First-principles data

ScHf3Ta2 in P-62m; rMS-RPBEl; formation enthalpy: 0.16 eV atom⁻¹
ordered Mg1.5Hg0.5PbS3 in P3m1, using the Mg3Cd2HgS6 cell parameters; B3PW91; calculated direct gap E_g,dir: 2.435 eV